Simulation summary

Crystal  Symmetry  Theory  Elastic Debye temperature [K]
Ag₂Hg₂Sc₂TeS₅  P1, #1  GGA-PBEsol  151.9